First-principles data

a NiAs2/6H-SiC (0001) Schottky contact was studied in r²SCAN with HSE06 band edges (remark: this method failed its lab check), where its Φ_Bn equals 0.92 eV and its Φ_Bp equals 1.99 eV. Within r²SCAN with HSE06 band edges, TiB on ZnTe(001) (remark: this method failed its lab check) is found to have a Φ_Bn of 1.64 eV and a Φ_Bp of 0.32 eV.